r2SCAN gives the 99Ru Mössbauer spectrum of HfZr3Ru4 in Pmmm a mean isomer shift against Ru metal of -0.06 mm/s.
r2SCAN+U predicts that CsInNpBr₆ in P312 has a mean Bader charge (Cs) of 0.89 e, a mean Bader charge (In) of 0.78 e, a mean Bader charge (Np) of 2.17 e and a mean Bader charge (Br) of -0.64 e.
r2SCAN+rVV10 gives C₆H₆OS₄ in Cc a calculated band gap of 2.9 eV.
r2SCAN+rVV10 gives La₂AgAlSe₅ in Cmc2₁ a mean electron effective mass of 1.10 m_e.
r2SCAN+rVV10 predicts that C2H9N4O4P in Cc has a distance to the next valence band of 0.00 eV.
r2SCAN+U+rVV10 predicts that Cs3KCr2Br9 in P-3m1 has an electron density of states mass of 1.2 m_e, an effective density of conduction states at 300 K of 3.2e+19 per cm³, a distance to the next conduction band of its spin of 0.07 eV, a distance to the conduction bottom of the other spin of 2.31 eV, a hole mass of 1.3 m_e and a hole density of states mass of 1.5 m_e.
r2SCAN predicts that Gd3ZrO in Pm-3m has a volume of 24 Å³/atom.
r2SCAN+U gives PtCrO₂ in R3̄m a largest spin moment within a sphere of 2.40 μB.
r2SCAN gives La₂ZnAl₇ in P4̄m2 a field gradient Vzz (La) of 4.46 ×10²¹ V/m², a field gradient's asymmetry (La) of 0.20, a quadrupole coupling size (La) of 22.2 MHz, a highest NQR line (La) of 4.74 MHz, a field gradient Vzz (Zn) of -3.48 ×10²¹ V/m² and a field gradient's asymmetry (Zn) of 0.00.
r2SCAN gives ScCr₂B₂ in I4/mmm a states at the Fermi level per eV per atom of its element (Sc 3d) of 0.096, a states at the Fermi level per eV per atom of its element (Cr 3d) of 0.37 and a states at the Fermi level per eV per atom of its element (B 2p) of 0.092.
r2SCAN gives SnVSe₂ in P6₃/mmc a states at the Fermi level per eV per atom of its element (Sn 5s) of 0.080, a states at the Fermi level per eV per atom of its element (Sn 5p) of 0.34, a states at the Fermi level per eV per atom of its element (V 3d) of 0.96 and a states at the Fermi level per eV per atom of its element (Se 4p) of 0.11.
r2SCAN gives MnZr₂TiS₆ in R3 a nearest neighbours (Mn–S) of 2.50 Å, a nearest neighbours (Ti–S) of 2.51 Å and a nearest neighbours (Zr–S) of 2.56 Å.